Calculated properties

When the sodium cadmium bromide Na2CdBr4 [No. 65] (-2.25% uniaxial strain along [001]) is calculated with r²SCAN, the volume is 28.8 Å³/atom.